Simulation summary

| formula | space group | case | functional | remark | theoretical smallest valence-to-conduction band gap at the same k-point [eV] |
|---|---|---|---|---|---|
| HgPb₂STe₂ | I4/mmm, #139 | - | r2SCAN meta-GGA | doubtful: the gap is so narrow that the bands may be crossed or inverted | 0.900 |
| CdClI | P2₁/m, #11 | +2.4% uniaxial strain along [001] | GLLB-SC | - | 3.820 |
| gold trichloride | P2₁/c, #14 | at 0.5 GPa | evGW0@r2SCAN | - | 3.546 |
| TlBa₂PCl₂ | P6̄m2, #187 | -2.25% uniaxial strain along [1-100], other dimensions held | GW (G₀W₀@LDA) | - | 1.413 |